Calculated properties

We ran DFT (LDA) on Al8NiCoRh6 (space group #139) (remark: doubtful: it includes the strain energy of another functional's geometry) and found that its formation energy referenced to the P4/mmm phases of Rh3CoAl4 and Rh3NiAl4 is 1.120 meV/atom.